TaNb2W2Mo in Amm2, orthorhombic, neutral missing Nb atom (14-fold site), 24-atom cell, from the pure elements
functional: PET-MAD-S 1.6 (machine-learned potential)
E_form: 2.89 eV